Task: estimate the DFT-r2SCAN result for HfNi2Sb (P6_3/mmc) (remark: with spin-orbit coupling).
Answer: signed distance to the hull of all other phases (positive above) 54 meV atom⁻¹

Q: What does DFT-r2SCAN give for CaAs2P (P-1)?
A: The signed distance to the hull of all other phases (positive above) is 25 meV atom⁻¹, the cohesive energy of the solid is 3.48 eV/atom and the electronic density of states at the Fermi level N(E_F) is 0.01 per eV per atom.